First-principles data

Compound & Symmetry & System & Method & Density of states within about 0.4 eV of the Fermi level [states/eV per atom] \\
\hline
Ge3Si5C4 & Pm, monoclinic & -2.4% biaxial strain parallel to (100) & LDA & 0.179 \\